Computed values

Q: What does DFT (r2SCAN) give for Ba3Pd3Al (Cmcm)?
A: The volume-normalised absorption cross-section of a small spherical particle in water over 400–700 nm is 26 μm²/μm³ and the volume-normalised absorption cross-section of a small spherical particle in water over 700–1350 nm is 7.8 μm²/μm³.

Q: What does DFT (r2SCAN) give for Ir5RuZr6 (#10)?
A: The volume-normalised absorption cross-section of a small spherical particle in water over 400–700 nm is 14 μm²/μm³ and the volume-normalised absorption cross-section of a small spherical particle in water over 700–1350 nm is 4.6 μm²/μm³.

Task: estimate the DFT (r2SCAN) result for Ni4Si (#87).
Answer: volume-normalised absorption cross-section of a small spherical particle in water over 400–700 nm 21 μm²/μm³ and volume-normalised absorption cross-section of a small spherical particle in water over 700–1350 nm 4.1 μm²/μm³

Q: What does DFT (r2SCAN) give for InHf8 (#139)?
A: The volume-normalised absorption cross-section of a small spherical particle in water over 400–700 nm is 16 μm²/μm³ and the volume-normalised absorption cross-section of a small spherical particle in water over 700–1350 nm is 4.5 μm²/μm³.